Simulation summary

Calculations on cubic PdCu<sub>4</sub>Sb (space group F-43m) with r2SCAN yield a unit cell dimension a of 6.914 Å.